First-principles data

A P-for-Hf substitution in monoclinic hafnium oxide (space group P21/c) (charge 0, spin 1/2, about C1 symmetry) was studied in PBEsol on HSE06 geometries (remark: this charge is never the stable one), where its net spin on all the Hf atoms equals 0.03 electrons, its net spin on all the O atoms equals 0.46 electrons and its net spin on all the P atoms equals 0.51 electrons.